Computed values

crystal & space group & system & theory & remark & result \\
\hline
orthorhombic LiIr$_{3}$Ge$_{2}$ & Pnma, No. 62 & - & r2SCAN & - & mean atomic volume 15 Å³ per atom \\
trigonal bismuth diselenide & P$\bar{3}$m1, No. 164 & - & r2SCAN+rVV10 & - & enthalpy of formation -0.2 eV/atom \\
trigonal PdPtIn$_{2}$ & P$\bar{3}$m1, No. 164 & (11$\bar{2}$0)-oriented surface & r2SCAN & - & work function Φ 4.3 eV \\
orthorhombic Pd$_{5}$AuSn$_{2}$ & Cmmm, No. 65 & - & r2SCAN & - & G 46 GPa; elastic modulus (E) 126 GPa \\
trigonal PdPt$_{4}$Te$_{8}$ & P$\bar{3}$m1, No. 164 & - & r2SCAN+rVV10 & - & mean atomic volume 25 Å³ per atom \\
cubic Ca$_{6}$Cu$_{22}$In & Fm$\bar{3}$m, No. 225 & - & r2SCAN & - & mean atomic volume 16 Å³ per atom \\
rhombohedral Sc$_{5}$Mg$_{2}$Hf$_{2}$Ga$_{4}$B$_{16}$ & R$\bar{3}$m, No. 166 & - & PBEsol & - & enthalpy of formation -0.7 eV/atom \\
monoclinic NaAgAl$_{2}$F$_{8}$ & P2$_{1}$/m, No. 11 & - & r2SCAN & - & enthalpy of formation -3.3 eV/atom \\
monoclinic Ti$_{3}$HCl$_{5}$ & Cm, No. 8 & - & rev-vdW-DF2 & - & theoretical band gap E$_{g}$ 0.6 eV \\
orthorhombic NaSr$_{5}$Zn$_{6}$O$_{12}$ & Pmn2$_{1}$, No. 31 & (0 1 1)-oriented surface & r2SCAN & - & specific surface energy 0.9 J/m2 \\
orthorhombic Li$_{2}$CuSnBS$_{5}$ & C222$_{1}$, No. 20 & (4 0 1)-oriented surface & r2SCAN & may be polar & specific surface energy 0.4 J/m2 \\
monoclinic La$_{2}$NiPtO$_{6}$ & P2$_{1}$/c, No. 14 & - & HSE06 & - & theoretical band gap E$_{g}$ 3.5 eV \\
rhombohedral KSc$_{3}$Te$_{4}$ & R$\bar{3}$m, No. 166 & - & r2SCAN+rVV10 & - & density ρ 4.95 g cm⁻³; cohesive energy (E$_{coh}$) 4.37 eV/atom; DOS at E$_{F}$ 0.363 per eV per atom \\
monoclinic PoO(TeO$_{3}$) & C2/c, No. 15 & - & HSE06 with spin-orbit coupling where it matters, over all directions & - & m$_{e}$* 0.65 m_e \\
tetragonal SrPdS$_{2}$ & I4$_{1}$/amd, No. 141 & - & r2SCAN+rVV10, harmonic & - & lowest zone-center optical phonon frequency from r2SCAN (imaginary modes shown as negative) 66 cm^-1; r2SCAN maximum zone-center phonon frequency without the nonanalytic correction 346 cm^-1; min. cell-doubling phonon freq. (r2SCAN, imaginary as negative) 48 cm^-1; largest imaginary phonon frequency (r2SCAN, given as negative, 0 if none) 0 cm^-1; phonon cutoff frequency from r2SCAN 346 cm^-1; phonon DOS centroid (r2SCAN) 193 cm^-1 \\
rhombohedral YCu$_{31}$O$_{48}$ & R3, No. 146 & - & r2SCAN+U & - & magnetic moment 0.0 Bohr magnetons per atom \\